formula	system	theory	remark	E$_{seg}$ vs. substitutional solute in bulk Mo (E$_{seg}$ < 0: segregation favored) [eV]
Ga solute at the Σ9(114)[1$\bar{1}$0] STGB in bcc Mo	Mo-site substitution at the loosest site, GB area per solute 0.84 nm²	r2SCAN	this method missed its lab check	-0.25